{"formula": "amorphous 2:1:1 indium-gallium-zinc oxide", "case": "O atom (neighbours Ga at 1.85 Å (which has 3 O), Zn at 1.93 Å (5 O), In at 2.07 Å (5 O); 2.33 Å from the defect) at an O vacancy (charge 0; the missing O was bonded to 1 In and 2 Ga; nearest metals Ga at 1.1 Å, Ga at 1.7 Å, In at 2.6 Å, In at 3.0 Å and Zn at 3.3 Å)", "xc": "r²SCAN", "remark": "such values missed their lab check; a learned potential made the glass; the sign means little, as η is near 1", "¹⁷O quadrupolar coupling constant C_Q [MHz]": -2.26, "quadrupolar asymmetry parameter ηQ": 0.92}
{"formula": "isolated slab with 5 metal-atom layers built from bulk antipolar Pbca ZrO2 in the (211) orientation", "case": "O exchanged for NH on both surfaces at 4 per 91 Å² each, indexed to lattice parameters 10.1, 5.3 and 5.1 Å", "xc": "one-shot HSE06 on r2SCAN+rVV10 orbitals and geometries", "remark": "not checked against measurements", "surface energy σ (mean of both faces, relative to the crystal and free NH3 and H2O at 0 K) [J/m2]": 1.9, "formation energy relative to bulk monoclinic P21/c and gas-phase NH3 and H2O at 0 K [meV per cation]": 583.8, "relative energy of the parent bulk polymorph, referenced to bulk monoclinic P21/c [meV per cation]": 54.5, "surface functionalization energy per O replaced by NH (from the bare film, reactant NH3, byproduct H2O, negative if downhill) [eV]": 1.017}
{"formula": "amorphous ternary oxide containing indium and zinc in a mole ratio of 5 to 1", "case": "nearest metal to an H on metal at an O vacancy holding one H (charge +1)", "xc": "LAK ΔSCF on r2SCAN geometries", "remark": "not checked against measurements; a learned potential made the glass; without the cell's charged background, about 0.2 eV higher per unit of positive charge; some sites include a lasting rearrangement of the glass", "minimum Zn 2p core-level binding-energy shift over 7 Zn sites (relative to the Zn mean in the defect-free film) [eV]": 0.31, "ΔBE(Zn 2p) relative to the Zn mean in the defect-free film (max of 7 Zn sites) [eV]": 0.55}
{"formula": "bare wurtzite ZnO(10-10)", "case": "ordered monolayer of the amine C10H6F17N (R-NH2 → RNH2*, R = 1H,1H,2H,2H-perfluorodecyl), packing density 1.99 molecules/nm², 1 per supercell", "xc": "rev-vdW-DF2", "remark": "this kind of calculation missed its lab check; such tilts were far too large", "tail tilt angle θ from the surface normal [°]": 62}
{"formula": "Sc occupying a single Ru vacancy in CsCl-type RuSi, 0.2 Å below the mixed Ru–Si termination of the (110) surface", "xc": "rev-vdW-DF2", "remark": "this method missed its lab check on pure metals", "Sc_Ru defect formation energy with chemical potentials from solid Sc and solid Ru [eV]": -0.92, "segregation energy ΔE_seg referenced to a like site 4.2 Å beneath the surface (negative values favour this site) [eV]": -2.12}
{"formula": "amorphous In-Ga-Zn oxide (In:Ga:Zn = 2:1:3)", "case": "Zn atom (bonded to 5 O; 3.73 Å from the defect) at an O vacancy with one H 3.6 Å away (charge -1; as H on metal; the missing O was bonded to 1 In, 2 Ga and 1 Zn; the metals nearest to the vacant site are Ga at 1.3 Å, In at 1.7 Å, Zn at 2.7 Å, Ga at 3.1 Å and Zn at 3.3 Å)", "xc": "r²SCAN", "remark": "such values missed their lab check; a learned potential made the glass; metals trap two of the electrons, and in HSE06 such forms are almost never as stable as charge +1", "⁶⁷Zn C_Q [MHz]": 14.9, "quadrupolar asymmetry parameter ηQ": 0.59}
{"formula": "MoC", "sg": "P-6m2, #187", "case": "one extra Re atom, having replaced one Mo by kick-out, that Mo pushed off its site", "xc": "r²SCAN", "partial charge on rhenium from Bader analysis [e]": 0.85, "μ(Re) [μB]": 0, "relaxation volume ΔV_rel [Å3]": 18.6, "nearest Re–C separation [Å]": 2.04, "nearest Re–Mo separation [Å]": 2.33}
{"formula": "Al substituting for Ni at the (111) twin boundary in MnP-type NiSi", "case": "substituting on the most compressed Ni site, one solute atom per 1.14 nm²", "xc": "r²SCAN", "remark": "not checked against measurements", "segregation energy relative to a substitutional site in bulk NiSi (negative = favorable segregation) [eV]": -0.09}